compound	space group	case	method	remark	highest Γ-point phonon frequency [cm^-1]
intermetallic WFe₂Ni	P4/mmm, tetragonal	at 7.5 GPa	EAM (force field)	doubtful: it relaxed to a cell whose proportions differ from the given one's by over 8%; without LO-TO splitting	332
intermetallic Ti₂MoAu	Fm3̄m, cubic	-	EAM (force field)	without LO-TO splitting	210